{"compound": "Sc2V3O8", "space_group": "#12", "system": "(100) facet, 9.9 Å slab", "method": "HSE06", "remark": "doubtful: it includes the strain energy of another functional's geometry", "specific surface energy [J/m2]": 1.69}
{"compound": "EuIrSn2", "space_group": "#63", "system": "(001) facet, 3.7 Å slab", "method": "PET-OMat-S (machine-learned potential)", "specific surface energy [J/m2]": 0.94}
{"compound": "Pd7SnGe2", "space_group": "#139", "system": "(100) facet, 6.0 Å slab", "method": "rev-vdW-DF2", "remark": "doubtful: it includes the strain energy of another functional's geometry", "specific surface energy [J/m2]": 1.36}
{"compound": "PdSn", "space_group": "P63/mmc", "system": "(11-20) surface, 8.1 Å film", "method": "SevenNet-l3i5 (machine-learned potential)", "specific surface energy [J/m2]": 0.69}
{"compound": "LaCrS3", "space_group": "Pnma", "system": "(010) surface, 7.5 Å film", "method": "PBEsol", "specific surface energy [J/m2]": 0.92}
{"compound": "Fe3Al", "space_group": "#139", "system": "(100) facet, 4.0 Å slab", "method": "PBEsol+SOC", "specific surface energy [J/m2]": 2.45}
{"compound": "PbSe", "space_group": "#194", "system": "(10-10) facet, 14.6 Å slab", "method": "r2SCAN+rVV10", "specific surface energy [J/m2]": 0.44}
{"compound": "Nb3W2Mo2", "space_group": "#166", "system": "(10-11) facet, 11.5 Å slab", "method": "r2SCAN+SOC", "remark": "doubtful: it includes the strain energy of another functional's geometry", "specific surface energy [J/m2]": 3.41}
{"compound": "CaY2As2", "space_group": "P4/mbm", "system": "(100) surface, 3.9 Å film", "method": "optB88-vdW", "remark": "doubtful: it includes the strain energy of another functional's geometry", "specific surface energy [J/m2]": 1.55}
{"compound": "ScZr4Cu", "space_group": "#123", "system": "(110) facet, 6.7 Å slab", "method": "PET-OMat-S (machine-learned potential)", "specific surface energy [J/m2]": 1.37}
{"compound": "Ba2MgO3", "space_group": "#15", "system": "(001) facet, 18.7 Å slab", "method": "r2SCAN", "specific surface energy [J/m2]": 0.78}
{"compound": "SrPtCuAl5", "space_group": "Imm2", "system": "(010) surface, 18.2 Å film", "method": "rev-vdW-DF2", "remark": "doubtful: it includes the strain energy of another functional's geometry", "specific surface energy [J/m2]": 1.35}
{"compound": "HfAgGe2", "space_group": "#129", "system": "(100) facet, 9.6 Å slab", "method": "r2SCAN", "specific surface energy [J/m2]": 1.60}
{"compound": "Ir5Pd", "space_group": "P-3m1", "system": "(10-10) surface, 4.7 Å film", "method": "PBEsol", "specific surface energy [J/m2]": 3.03}
{"compound": "NaAgC2", "space_group": "#123", "system": "(110) facet, 10.5 Å slab", "method": "r2SCAN", "specific surface energy [J/m2]": 0.22}
{"compound": "Hf3TaRh2", "space_group": "#123", "system": "(110) facet, 9.2 Å slab", "method": "PET-MAD-S 1.6 (machine-learned potential)", "specific surface energy [J/m2]": 1.99}